Simulation summary

Q: What does r²SCAN give for cubic perovskite BaMoO3?
A: The theoretical density is 7.01 g cm⁻³, the E_hull (compound itself excluded from the hull) is -26 meV per atom, the atomisation energy per atom is 5.87 eV atom⁻¹ and the total density of states (TDOS) at E_F is 0.31 per eV per atom.
In the lab, it shows a density of 7.079 g/cm³ (perovskite type, X-ray cell volume).

Task: estimate the r²SCAN result for GdNi2Ga (Pnma).
Answer: bulk modulus K 111 GPa

Task: estimate the r2SCAN+rVV10 result for Ca2AuP (P21/m).
Answer: theoretical density 5.49 g cm⁻³, E_hull (compound itself excluded from the hull) 25 meV per atom and atomisation energy per atom 4.04 eV atom⁻¹

Task: estimate the r2SCAN+rVV10 result for the Cl_i defect in HgSb2 (P-3m1) (remark: with one Hg atom pushed out of its site, sensitive to the k-mesh, with the framework broken).
Answer: binding energy of a single interstitial Cl atom 0.48 eV

Q: What does r²SCAN give for Zr3WN6 (Iba2)?
A: The modulus of elasticity in shear is 91 GPa and the elastic modulus (E) is 229 GPa.

Q: What does r²SCAN give for a (131)-oriented TiGaGe surface (Cmcm)?
A: The surface energy per unit area is 1.32 J m⁻².

Q: What does HSE06 give for sodium metagermanate (Cmc2_1)?
A: The computed lowest direct bandgap is 5.13 eV and the computed band gap with SOC is 4.90 eV.

Q: What does r²SCAN give for Fe5Ir4 (I4/mmm)?
A: The mean atomic volume is 13.2 Å^3/atom.